Simulation summary

formula; symmetry; theory; result
Cs2Hg2GeI4; I4/mmm; r2SCAN+rVV10; formation energy -0.9 eV per atom
Pd2AuSn4; R-3m; DFT (r2SCAN); "⟨V_Bader⟩(Pd) 20.2 Å^3; ⟨V_Bader⟩(Au) 24.4 Å^3; ⟨V_Bader⟩(Sn) 22.3 Å^3"
C10H17Cl5ORuS2; P-1; r2SCAN+rVV10; splitting of the top two valence bands 0.16 eV
K4IrO4; C2/m; DFT (r2SCAN); "dE_g/dP -18.6 meV/GPa; theoretical dE_g/d ln V 0.58 eV; theoretical volume deformation potential of the minimum direct band gap 0.64 eV; d ln μ/d ln V of the magnetic moment μ 0.06; bulk modulus 31.2 GPa"